* near-interface carbon interstitial in SiO2/4H-SiC(11-20), 2.2 Å into the amorphous SiO2 from interface 1, bonded to 1 O + 1 Si at charge +2, bonded to 1 O + 2 Si at charge -2: HISS (remark: one site in one model; one charge is only metastable; includes a wider rearrangement of the stack; the same calculation in HSE06 missed its lab check) ε(0/-1) − E_VBM, 4H-SiC 3.90 eV
* diamond (C), migration of the boron interstitial, path: the lowest for long-range travel, charge -1: r2SCAN meta-GGA (remark: this method missed its lab check) lowest principal value of the elastic dipole difference, saddle point minus orientation-averaged ground state (positive = expansive) -29.6 eV, ΔP_2 (ΔP_1 ≤ ΔP_2 ≤ ΔP_3), principal values of the saddle-point elastic dipole minus the orientation-averaged ground-state dipole, positive = expansive 4.9 eV, largest eigenvalue of ΔP_ij = P_ij(saddle) − ⟨P_ij(ground state)⟩ averaged over orientations (positive for lattice expansion) 19.3 eV
* gaseous MnS2, name: manganese disulfide: B2GP-PLYP-D3(BJ)//ωB97X-D3(BJ) (remark: not checked against measurements) vertical ionisation energy (VIE) 9.11 eV, ionization energy (adiabatic, cation rearranged) 8.15 eV, vertical electron affinity 3.07 eV, adiabatic EA 3.00 eV, vertical detachment energy (VDE) of the anion 3.07 eV
* gas-phase proton-transfer reaction SiH2Cl2 + HN(CH3)2 → SiH2ClN(CH3)2 + HCl: transition-state theory with Eckart tunneling on PW6B95-D3(BJ)//ωB97X-D3(BJ) (remark: the same calculation in ωB97M-V missed its lab check on rates) common logarithm of the high-pressure limiting rate coefficient in cm³ molecule⁻¹ s⁻¹ at 100 °C -16.4, common logarithm of the high-pressure limiting rate coefficient in cm³ molecule⁻¹ s⁻¹ at 200 °C -16.0, common logarithm of the high-pressure limiting rate coefficient in cm³ molecule⁻¹ s⁻¹ at 300 °C -15.7, common logarithm of the high-pressure limiting rate coefficient in cm³ molecule⁻¹ s⁻¹ at 400 °C -15.5
* Mo3Al [Pm-3n], H_i, most stable site, H next to 3 Mo and 1 Al: r2SCAN meta-GGA shortest hydrogen-molybdenum distance 1.82 Å, shortest hydrogen-aluminum distance 1.97 Å, H offset from the nearest ideal Mo position 1.77 Å
* surface step Ti(NH2)I2* + H* → Ti(NH2)I* + HI* on the N/Ti-terminated (100) face of TiN: rev-vdW-DF2 (remark: this method missed its lab check; only an estimate, as no saddle converged; the top lies below the separated reactants or products) reaction barrier referenced to the separately adsorbed reactants 1.75 eV
* ordered Mg0.5Cd0.5Ag [Fm-3m]: LAK (remark: not checked against measurements) total Fermi surface area, summed over both spins 32.8 Å⁻², average Fermi velocity 14.8 ×10⁵ m/s, N(E_F) 0.255 states/(eV atom)
* wurtzite-type Al0.83Sc0.17N with lutetium substituted on 8.33% of the cation sites, stress-free, one quasi-random Al36Sc8Lu4N48 cell, uniform polarization reversal through the layered hexagonal structure: HSE06 on r2SCAN+rVV10 geometries (remark: not checked against measurements) activation barrier for ferroelectric switching 138.8 meV per formula unit
* reaction SiHBr2* → SiHBr* + Br* on Si-terminated ZrSi2(021) (axes c < a < b): optB88-vdW//rev-vdW-DF2 (remark: the same calculation in rev-vdW-DF2 missed its lab check) transition-state energy relative to the adsorbed reactant 0.57 eV
* amorphous SiO2 surface bearing 4.1 OH groups per nm², reaction O-H* + MoO2Br2 → O-MoO2Br* + HBr at a full inhibitor layer of (dimethylamino)trimethylsilane (bound by SiMe3(NMe2) + H* → SiC3H9* + C2H7N; 2.8 per nm²), 1.45 nm² cell: r2SCAN+rVV10 (remark: not checked against measurements; one patch of a glass that a learned potential made; the slab has a lower form) saddle-point energy relative to the isolated reactants 0.85 eV, activation energy from the adsorbed state 1.32 eV, ΔE_TS = E_TS(with inhibitor) − E_TS(without inhibitor), best site on each surface 0.90 eV, adsorbed-product state energy with respect to the isolated reactants 0.13 eV, reaction energy from the separated reactants to the separated products 0.40 eV
* amorphous indium gallium zinc oxide with an atomic ratio of In:Ga:Zn = 1:1:2, Zn atom (bonded to 5 O; 3.60 Å from the defect) at an O vacancy (charge 0; the missing O was bonded to 2 In and 2 Zn; nearest metals Zn at 1.7 Å, In at 1.7 Å, In at 2.3 Å, Zn at 3.0 Å and Ga at 3.5 Å): HSE06 on r2SCAN geometries (remark: such values missed their lab check; a learned potential made the glass; the structure isn't a minimum in HSE06) ⁶⁷Zn quadrupole coupling constant (C_Q) 9.8 MHz
* pseudomorphic Ta on Ir(110): rev-vdW-DF2 (remark: the same calculation in r2SCAN+rVV10 missed its lab check on wetting) incremental formation energy per atom of layer 1 vs. unstrained bulk metal (negative values indicate wetting) -0.95 eV, incremental formation energy per atom of layer 2 vs. unstrained bulk metal 0.33 eV, incremental formation energy per atom of layer 3 vs. unstrained bulk metal 0.10 eV, energy per unit area to cover the bare substrate with one monolayer taken from the bulk metal -1.45 J/m^2, average energy per atom to desorb the whole first monolayer as free atoms 9.21 eV, subsurface burial energy of the first monolayer, per atom (negative if burial is favored) -0.72 eV